First-principles data

Crystal & Symmetry & Functional & Result \\
\hline
rhombohedral Sc$_4$CoCu$_2$Ga intermetallic & R$\bar{3}$m & DFT-r2SCAN & bulk modulus 90 GPa \\
K3Mn2SnBr9 & P-3m1 & r2SCAN+U+rVV10 & field gradient Vzz (Mn) 0.181 ×10²¹ V/m²; field gradient's asymmetry (Mn) 0.00; quadrupole coupling size (Mn) 1.45 MHz; highest NQR line (Mn) 0.434 MHz; field gradient Vzz (Sn) -1.45 ×10²¹ V/m²; field gradient's asymmetry (Sn) 0.00 \\
orthorhombic lanthanum telluride La$_3$Te & Pnma & r2SCAN+rVV10 & net spin moment (with spin-orbit coupling) 0.11 μB per formula unit \\
tetragonal sodium copper mercury fluoride NaCu$_2$HgF$_8$ & I422 & DFT-r2SCAN & field gradient Vzz (Na) 0.30 ×10²¹ V/m²; field gradient's asymmetry (Na) 0.00; quadrupole coupling size (Na) 0.744 MHz; highest NQR line (Na) 0.372 MHz; field gradient Vzz (Cu) -18.7 ×10²¹ V/m²; field gradient's asymmetry (Cu) 0.03 \\